Computed values

| crystal | functional | remark | reaction energy with each species adsorbed separately [eV] |
|---|---|---|---|
| surface reaction CH3OH(ads) + Br(ads) → CH3O(ads) + HBr(ads) on Mo(321) | rev-vdW-DF2 | not checked against measurements | 1.00 |